rev-vdW-DF2 predicts that Al(CH₃)₃ on Al/Ni-terminated NiAl(110) with 4.3 preadsorbed CO per nm² (cell cross-section 0.94 nm^2) has a d(Al_ads–Ni_surf), shortest of 2.49 angstrom, a shortest adsorbate-surface Al-Al bond length of 2.77 angstrom, a d(C_ads–Al_surf), shortest of 2.19 angstrom and a maximum Al–C bond distance in the adsorbate of 2.24 angstrom.